Calculated properties

At the r2SCAN level, the Ti_Ga–Zn_Ga pair in monoclinic Ga2O3 (in its lowest form at each charge) (remark: not checked against measurements) shows a minimum principal component of the elastic dipole tensor for q = 0 (positive = expansive) of 5.0 eV, a P2 (q = 0), elastic dipole tensor eigenvalue with P1 ≤ P2 ≤ P3 (positive for expansion) of 5.1 eV and an elastic dipole tensor, max. principal value (q = 0, > 0 for expansion) of 6.0 eV.
At the r2SCAN on HSE06 geometries level, Al on Ge's site next to a vacancy of O in α-quartz GeO2 in P3121 (charge 0, spin 1/2, about C1 symmetry, nucleus: O with 2 Ge at 1.74 to 1.76 Å, 1.76 Å from the atom with the most spin) (remark: in a test radical the isotropic part was over 25% off the all-electron value) shows a ¹⁷O isotropic hyperfine coupling constant of -81.7 MHz and a ¹⁷O dipolar hyperfine coupling T (A∥ = a_iso + 2T) of -12.8 MHz.
At the HSE06 on r2SCAN+rVV10 geometries level, Al-substituted m-phase Hf0.5Zr0.5O2 (P21/c) with an Al cation fraction of 6.25% and a compensating O-vacancy fraction of 1.56% (clamped to the polar phase's (001) plane at +1% biaxial strain, in its own lowest orientation, one quasi-random Hf15Zr15Al2O63 cell) (remark: not checked against measurements) shows an energy of the highest filled state with respect to the polar Pca2_1 film's, with the anions as the alignment reference of 0.13 eV and a ΔE_CBM vs polar Pca21 film (anion alignment) of 0.44 eV.
According to HSE06 on r2SCAN geometries, an O atom (bonded to 2 Ga and 1 Zn; 2.96 Å from the defect) at an O vacancy with one H 2.8 Å away (charge -1; as H on metal; the missing O was bonded to 1 Ga and 2 Zn; the metals nearest to the vacant site are Zn at 1.5 Å, Ga at 1.6 Å, Zn at 1.9 Å, Zn at 3.2 Å and Zn at 3.5 Å) in amorphous Ga-Zn mixed oxide with a molar Ga-to-Zn ratio of 1:5 (remark: such values missed their lab check; a learned potential made the glass; metals trap two of the electrons, and in HSE06 such forms are almost never as stable as charge +1) has an oxygen-17 quadrupolar coupling C_Q of 5.50 MHz.
According to r2SCAN on HSE06 geometries, vanadium replacing B in BN in F-43m (charge +1, spin 1/2, about D2d symmetry, nucleus: B with 4 N at 1.56 to 1.57 Å, 3.62 Å from the atom with the most spin, mean of 2 alike) (remark: in a test radical the isotropic part was over 25% off the all-electron value) has a ¹¹B isotropic HFCC of 0.06 MHz and a ¹¹B anisotropic hyperfine constant b (A∥ = a + 2b) of 0.53 MHz.
At the DD-r2SCAN level, Cu_Ti in tetragonal O3SrTi (net spin 1 μB at charge +2 and 0 μB at charge +1) (remark: a lower electronic state was found; depends on the cell's size; may include a distortion of the host itself; such values missed their lab check) shows an accepting-mode phonon energy ħΩ for charge state +2, along the +2/+1 configuration coordinate of 29 meV, a lattice relaxation energy in charge state +1, starting from the relaxed structure of charge state +2 of 1.52 eV, a S (q = +1, from the q = +2 geometry) of 41, an accepting-mode phonon energy ħΩ for charge state +1, along the +2/+1 configuration coordinate of 33 meV and an emission FWHM at 0 K for electron capture in charge state +2 of 0.60 eV.
At the PBEsol level, Mn_4 adsorbed on C54-phase TiSi2(001), clean surface (lowest form found, unreacted with the surface) (remark: the same calculation in r2SCAN+rVV10 missed its lab check; rests on an intact structure that is metastable against reacting with the surface; its magnetic state differs between methods; the thin slab distorts; the surface is metastable, as it has a lower form) shows a binding energy per atom relative to isolated adatoms (positive = bound) of 0.61 eV, an E_(N−1) + E1 − EN (adsorbed clusters and isolated adatom) of 0.58 eV, a per-atom atomisation energy of the adsorbed cluster into gas-phase atoms, leaving the clean slab of 3.69 eV and a reaction energy for dissociation into adsorbed fragments of 2 and 2 atoms of 0.74 eV.
At the r2SCAN+rVV10//rev-vdW-DF2 level, SiHCl3 adsorbed on Rh(100) (remark: the same calculation in rev-vdW-DF2 missed its lab check; some starts fell apart, so it may be short-lived) shows a ΔE_ads (negative for stable adsorption) of -0.87 eV and a formation energy (gas-phase references: HCl, SiH4, H2) of -3.41 eV.